Computed values

According to r2SCAN+rVV10, CuGaSe2(101) with a WS2(0001) overlayer has an interface separation energy of 0.226 J m-2, a shortest distance across the interface of 3.34 Å and an interface dipole of 0.0609 eV.
According to r2SCAN+rVV10, cubic CdSe(110) with a Ti2AlN(10-10) overlayer has a shortest distance across the interface of 2.43 Å and an interface dipole of -0.341 eV.
At the r2SCAN+rVV10 with HSE06 band edges level, Co2AlSi2(11-20)/BP(110) (remark: this method failed a lab check: a barrier's change between two metals on one substrate) shows an electron barrier height of 1.23 eV and a hole barrier height of 0.721 eV.
According to r²SCAN, a stack with a mixed oxide of lutetium (50%) and zirconium (50%) between amorphous SiO2 and amorphous HfO2 (remark: a learned potential made the glass) has a threshold voltage shift ΔVth of -0.184 V, an added stack thickness Δt of 2.58 Å and an energy relative to the crystalline oxide, normalised per cation of 0.281 eV.
At the r2SCAN+rVV10 level, P4/mmm TiAl(101) on R-3m Sb2Te2Se(0001) (remark: this method failed a lab check: work of separation) shows an interface separation energy of 0.983 J m-2.
At the r2SCAN+rVV10 level, 1L PtSe2 supported on W(110) (remark: the sheet didn't stay whole) shows an ideal work of separation (unrelaxed) of 2.10 J m-2, a vertical distance between the monolayer and the surface of 2.33 Å, a work function Φ of the contact of 4.98 eV and a vacuum level shift on adding the 2D layer of 0.0262 eV.
According to r2SCAN+rVV10, I4/mmm In(110) on Fd-3m YRh2(100) has an interface separation energy of 2.99 J m-2, a shortest distance across the interface of 2.60 Å and a work function of In minus that of YRh2 of 0.381 eV.
According to HSE06+SOC, InAs/In0.875Al0.125P0.6875Sb0.3125 on GaSb(001) has an electron barrier from InAs into In0.875Al0.125P0.6875Sb0.3125 of 0.584 eV, a hole barrier from InAs into In0.875Al0.125P0.6875Sb0.3125 of -0.127 eV, a calculated Eg(InAs) of 0.263 eV and a calculated Eg(In0.875Al0.125P0.6875Sb0.3125) of 0.720 eV.